Computed values

## intermetallic Ba8Au3In2 in #65
r2SCAN meta-GGA results
V/N: 43 Å3/atom

## C12H10N2S6 in #2
r2SCAN+rVV10 results
V/N: 13 Å3/atom

## NaCu2AmF8 in I422
r2SCAN meta-GGA results
V/N: 13 Å3/atom

## Zr2Fe3Ga in P63/mmc
r2SCAN meta-GGA results
V/N: 15 Å3/atom